First-principles data

Compound, Space group, System, experimental value, Functional, Remark, Mean electron mass [m_e]
lonsdaleite (C), P63/mmc, -, "C (diamond, Fd-3m): electron mass 0.386 m_e (single crystal, conductivity, time-resolved cyclotron resonance)", PBEsol, -, 0.37
AgTaO3, Pm-3m, -, -, r2SCAN, -, 0.36
mercury beryllium sulfide (HgBe2S3), #186, -, -, LDA, -, 0.21
YBa2NbO6, P4/mmm, -, -, PBE, doubtful: the gap is so narrow that the bands may be inverted, 0.49
LaScB2O6, #148, -, -, PBEsol, doubtful, 2.90
lanthanum lutetium aluminum oxide (LaLuAl2O6), #121, -, -, PBEsol, -, 0.71
K2SbNbO6, #25, -, -, PBEsol, -, 0.25
In2GeSiO7, Cm, -, -, PBEsol, -, 0.30
NaSb2NbO6, #99, under an applied pressure of 2 GPa, -, optB86b-vdW, -, 0.57
NaBa3BiO6, R-3c, -2% uniaxial strain along [1-100], -, LDA, -, 0.51
lanthanum silver oxide (LaAgO2), #166, -, -, PBE, -, 0.66
magnesium aluminum oxide (Mg3Al2O6), #160, "biaxial ε_∥ = -1.6%, (0001) plane", -, r2SCAN+D4, -, 0.38
CaZrO3, P4mm, -, -, r2SCAN, -, 0.68
Al3P2As, #156, "biaxial ε_∥ = +2.4%, (0001) plane", -, revPBE+D3(BJ), -, 0.33
scandium niobium oxide (ScNbO4), #115, -, -, LDA, doubtful, 0.57
Lu4In4AlGaN10, #6, -, -, PBEsol, -, 0.16
LiAlTe2, I-42d, -, -, PBEsol, -, 0.38
GeBiSbTe4, R-3m, +1% uniaxial strain along [1-100], -, r2SCAN+rVV10, -, 0.12
calcium titanium tin oxide (Ca3Ti2SnO9), #8, -, -, PBE, doubtful, 1.91
Mg2TiGeO6, #146, uniaxially strained by +1% along [0001], -, LDA, -, 1.37
aluminum tantalum niobium oxide (Al2TaNbO8), #8, "biaxial ε_∥ = -1.5%, (001) plane", -, WC, -, 1.35
molybdenum tungsten telluride (MoWTe4), #12, uniaxially strained by -1.5% along [010], -, rVV10, doubtful, 0.50
PbSnSSe, Amm2, "-3% uniaxial strain along [100], other dimensions held", -, LDA, doubtful: the gap is so narrow that the bands may be inverted, 0.19
InGaN2, Pmn21, -, -, GLLB-SC, -, 0.09